{"compound": "cubic ZnS", "method": "GW (G₀W₀@PBE)", "calculated smallest direct gap [eV]": 3.154, "lab value": "band gap = 3.67 eV (sphalerite)"}